{"compound": "1.5×10²¹ cm⁻³ Sb-doped Si3Ge (P-4m2 host, Si-site dopant fraction 4.17%)", "system": "ordered alloy, periodic array of neutral dopants, site beside 2 Si and 2 Ge, at the undoped r2SCAN lattice, site symmetry mm2, no spin-orbit coupling", "method": "TASK on r²SCAN geometries", "remark": "not checked against measurements; another form is close in energy, and other methods may prefer it; the sampled k-points may miss some valleys", "E_F − E_CBM [eV]": 0.595}
{"compound": "reaction O2* → 2 O* on Ru(0001) precovered with 2.9 tmm per nm²", "system": "1.02 nm² cell, tmm: trimethylenemethane", "method": "RPBE//rev-vdW-DF2", "remark": "not checked against measurements; an adsorbed state may be short-lived", "reaction energy with each species adsorbed separately [eV]": -3.39}
{"compound": "amorphous HfO2 with 6.7 OH/nm²", "system": "reaction O-H* + HfCp(NMe2)3 → O-Hf(C5H5)(NMe2)2* + HNMe2 (HfCp(NMe2)3 = (cyclopentadienyl)tris(dimethylamido)hafnium) at a full inhibitor layer of (dimethylamino)trimethylsilane (bound by SiMe3(NMe2) + H* → SiC3H9* + C2H7N; 2.5 per nm²), supercell area of 1.19 nm²", "method": "r²SCAN+rVV10", "remark": "a surface atom is drawn up, over an unknown barrier; an unconfirmed saddle; one patch of a glass that a learned potential made", "Bader charge of the reacting O atom at the transition state [e]": -1.32, "Bader charge of the reacting H atom at the transition state [e]": 0.57, "Bader charge of the reacting Hf atom at the transition state [e]": 2.43, "Bader charge of the reacting N atom at the transition state [e]": -1.22}
{"compound": "periodic bulk crystal of CoCl2", "space_group": "R-3m", "system": "etch reaction CoCl2(s) + 2 Hacac(g) → Co(acac)2(g) + 2 HCl(g)", "method": "r²SCAN+rVV10", "remark": "another spin state is close in energy", "energy of the overall reaction per atom removed [eV]": 1.73}
{"compound": "gas-phase dissociative ionization e⁻ + MoCl4(PMe3) → MoCl4⁺ + PMe3 + 2 e⁻", "method": "B2GP-PLYP-D3(BJ)//ωB97X-D3(BJ)", "remark": "not checked against measurements", "thermochemical threshold E_th(0 K) [eV]": 10.21}
{"compound": "β-Si3N4(0001) slab carrying 6.0 OH and 6.0 NH surface groups per nm²", "system": "reaction N-H* + Mo(NMe2)4 → N-Mo(NMe2)3* + HNMe2 (Mo(NMe2)4 = tetrakis(dimethylamido)molybdenum), lateral cell area 1.50 nm², under 10 Pa of gas", "method": "transition-state theory on r²SCAN+rVV10", "remark": "this method missed its lab check on sticking probabilities; a higher saddle may lie on the way; a structure isn't fully relaxed; an unconfirmed saddle; its electronic state is in doubt; other bonds change too; the product isn't quite the equation's; the slab has a lower form; with estimated vibrations", "log10 of net reaction events per site per second at 150 °C, disregarding competing reactions": -9.2, "log10 of net reaction events per site per second at 250 °C, disregarding competing reactions": -8.2, "log10 of net reaction events per site per second at 350 °C, disregarding competing reactions": -7.5, "log10 of net reaction events per site per second at 450 °C, disregarding competing reactions": -7.0}
{"compound": "gas-phase reaction Pt(allyl)2 → Pt(allyl) + allyl", "method": "PBE0-D3(BJ)", "closest Pt···C distance to the leaving ligand in the undissociated reactant [Å]": 2.100, "r_max(Pt–C), leaving ligand, reactant [Å]": 2.153, "total WMBO to the leaving ligand": 1.22, "Q_Bader(L), L = leaving ligand, reactant geometry [e]": -0.15, "ΔE_elec for dissociation into unrelaxed fragments [kJ mol⁻¹]": 470}
{"compound": "H at an interstitial site in amorphous In-Ga-Zn oxide (In:Ga:Zn = 2:1:2 at. ratio)", "system": "+1 charge state, OH with O bonded to Zn×2 (2.03/2.10 Å) and In (2.23 Å), d(H···O) = 2.31 Å to the next O", "method": "DFT (r2SCAN)", "remark": "a learned potential made the glass; this method's wavenumbers just missed their lab check", "ν_O-H (harmonic) [cm⁻¹]": 3574, "d_O-H [Å]": 0.976, "Bader charge of the hydrogen atom [e]": 0.60}
{"compound": "single Rh impurity in hydrogenated a-SiC with 42% H", "system": "q = +1 e, Fermi level in mid-gap, arithmetic mean over the global-minimum sites of the cells", "method": "HSE06 on r²SCAN geometries", "remark": "not checked against measurements; the glass is a bond-switching model", "dissolution energy with respect to a free Rh atom [eV]": -3.38}
{"compound": "wet-etch step in which aqueous OH⁻ breaks the Si-N bond of the SiCN cluster model Si(NH2)3-NHSi(CH3)3", "system": "microsolvated by 3 extra waters, 1 mol/L etchant, associative route", "method": "PBE0-D3(BJ)/SMD//B3LYP-D4", "remark": "this method missed its lab check", "relative Gibbs energy of the pre-reactive complex (25 °C, separated reactants as zero) [kJ mol⁻¹]": 24.4, "ΔG_TS1 relative to the sum of the isolated reactants (Si–O bond making, T = 25 °C) [kJ mol⁻¹]": 76.4, "Gibbs free energy of the first intermediate (adduct) relative to the separated reactants at 25 °C [kJ mol⁻¹]": 47.9, "G(TS2) − G(separated reactants) for H transfer at 25 °C [kJ mol⁻¹]": 64.3, "Gibbs free energy of the second intermediate (adduct) relative to the separated reactants at 25 °C [kJ mol⁻¹]": 50.9, "ΔG_PC relative to isolated reactants (T = 25 °C) [kJ mol⁻¹]": -16.4}
{"compound": "pair of neutral O and Co atoms in vacuum", "system": "lowest state found, referenced to the free atoms", "method": "scalar-relativistic Hartree-Fock", "remark": "not checked against measurements", "interaction potential at an internuclear distance of 0.125 Å [eV]": 10456.7, "interaction potential at an internuclear distance of 0.15 Å [eV]": 7565.0, "interaction potential at an internuclear distance of 0.2 Å [eV]": 4289.1, "interaction potential at an internuclear distance of 0.25 Å [eV]": 2650.2, "interaction potential at an internuclear distance of 0.3 Å [eV]": 1759.1, "interaction potential at an internuclear distance of 0.35 Å [eV]": 1227.9}
{"compound": "an isolated pair of neutral H and Mg atoms", "system": "lowest electronic state found, relative to the separate atoms", "method": "scalar-relativistic MP2", "remark": "not checked against measurements", "interaction potential at an internuclear distance of 0.6 Å [eV]": 29.27, "interaction potential at an internuclear distance of 0.7 Å [eV]": 19.83, "interaction potential at an internuclear distance of 0.8 Å [eV]": 13.15, "interaction potential at an internuclear distance of 0.9 Å [eV]": 8.368, "interaction potential at an internuclear distance of 1 Å [eV]": 4.992, "interaction potential at an internuclear distance of 1.1 Å [eV]": 2.654}
{"compound": "iPrOH adsorbed on fluorinated α-Al2O3(0001), with 15.3 bridging F per nm²", "system": "non-dissociative adsorption, θ = 0.73 nm⁻²", "method": "HSE06-D3//r²SCAN+rVV10", "remark": "not checked against measurements", "adsorption energy, negative when adsorption is favourable [eV]": -0.35}
{"compound": "Σ3 (111)[1-10] symmetric tilt grain boundary in rock-salt TaC", "method": "r²SCAN + Landauer transport", "remark": "this method missed its lab check on pure metals' clean boundaries; may not be converged", "areal resistance [fΩ m²]": 0.813, "mean electron reflection probability [%]": 48.1, "Landauer conductance divided by cross-sectional area [×10¹⁵ S/m²]": 0.5920}
{"compound": "the reaction Ni(CH2CHCH2)2* + O* → Ni(CH2CHCH2)(CH2CHCH)* + OH* on Ni(111)", "method": "optB88-vdW//rev-vdW-DF2", "remark": "the same calculation in rev-vdW-DF2 missed its lab check", "E_TS − E_IS, with the reactants adsorbed separately as the initial state [eV]": 1.09}
{"compound": "gas-phase reaction Hf(CH3O)3Cp + cyclo[CH2SiH2CH2SiH2] → Hf(CH2SiH2CH2SiH2OCH3)(CH3O)2Cp", "system": "second reactant: a molecular model of a carbosilane ring of two Si; surface modeled: a low-k organosilicate", "method": "PW6B95-D3(BJ)//ωB97X-D3(BJ)", "remark": "not checked against measurements", "enthalpy of the singlet transition state relative to the separated reactants at 298 K [kJ mol⁻¹]": 36.3}
{"compound": "gaseous Mo(tBu)F5⁻", "system": "doublet, anion of: (tert-butyl)pentafluoromolybdenum", "method": "ωB97X-D3(BJ)", "r(Mo-C) (center to ligand) [Å]": 2.176, "shortest center-to-ligand Mo-F distance [Å]": 1.889, "max. central atom-ligand distance d(Mo-F) [Å]": 1.921, "smallest C–Mo–F bond angle [deg]": 80, "maximum C-Mo-F angle [deg]": 151, "smallest ∠(F–Mo–F) [deg]": 81}
{"compound": "ferroelectric Pca21-phase ZrO2 with uncompensated V_O (1.56% of O sites)", "system": "fully relaxed Zr32O63 supercell", "method": "DFT (PBEsol)", "remark": "not checked against measurements", "direction-averaged clamped-strain static permittivity": 26.3, "average high-frequency dielectric constant ε_∞": 5.79, "long-axis (a) static dielectric constant, strain-clamped": 22.8, "strain-clamped static dielectric constant ε_bb": 28.7, "ε_cc(0) at fixed strain, c being the polar axis": 27.4}
{"compound": "gas-phase reaction SiHMe(OEt)2 → SiHMe(OH)(OEt) + C2H4", "method": "transition-state theory on r²SCAN-D4//PBE0-D3(BJ)", "remark": "not checked against measurements", "log10 of the first-order rate coefficient at the high-pressure limit, in s⁻¹, at 200 °C": -13.7, "log10 of the first-order rate coefficient at the high-pressure limit, in s⁻¹, at 300 °C": -9.0, "log10 of the first-order rate coefficient at the high-pressure limit, in s⁻¹, at 400 °C": -5.6}
{"compound": "Si", "system": "substitutional Fe impurity, q = -1, S = 5/2, approximately T_d symmetry", "method": "PBEsol on HSE06 geometries", "remark": "not a gapped ground state in this method", "spin population summed over all Fe atoms [electrons]": 3.39, "spin population summed over all Si atoms [electrons]": 1.61}
{"compound": "TaCl5 on low-cristobalite SiO2(101) with OSiMe3 and OH densities of 2.4 and 2.4 per nm², respectively", "system": "non-dissociative adsorption, θ = 0.61 nm⁻²", "method": "r²SCAN+rVV10", "remark": "distant slab atoms move, so it may depend on the cell's size; one of several forms of this termination", "adsorbate net charge from Bader analysis [e]": -0.05, "vacuum level shift ΔE_vac due to adsorption [eV]": 0.40}
{"compound": "Si44N62H26 model of a-SiN:H with 20% hydrogen content", "system": "reaction Si-H + H2S → Si-SH + H2 of one molecule with one Si-H bond, at one 1.47 Å bond picked for a low transition state, with the attacked Si bonded to 1 H and 3 N, and the leaving H to 1 Si, at the transition state", "method": "r²SCAN+rVV10", "remark": "the glass is a bond-switching model; other bonds change too", "imaginary vibrational frequency with the remaining glass atoms frozen [cm⁻¹]": 790, "interatomic distance from the attacked Si center to the leaving-group H [Å]": 1.71, "separation between the Si under attack and the incoming molecule's S [Å]": 2.43, "separation of the migrating hydrogen from the molecule-derived sulfur [Å]": 1.86, "distance of the transferred hydrogen atom from the leaving hydrogen atom [Å]": 0.91}
{"compound": "Mo/Co(2 ML)/Cu(100) (single adatom, pseudomorphic film)", "method": "RPBE", "remark": "the same calculation in r2SCAN+rVV10 missed its lab check on metal adatoms; functionals disagree on its spin; the added element's arrangement is assumed", "E_b of the adatom relative to the free atom (negative = bound) [eV]": -3.523}
{"compound": "Ge-substituted Pca2₁ Hf0.25Zr0.75O2, 6.25% of cation sites", "system": "stress-free cell, one SQS of composition Zr23Hf7Ge2O64, uniform +P to -P reversal, polar ↔ spacer layers", "method": "DFT (LDA)", "remark": "not checked against measurements", "reaction energy of polarization switching, E_final − E_initial, without dopant rearrangement [meV per formula unit]": 0.6, "P_s = ΔP/2 along the c axis [μC/cm2]": 47.8}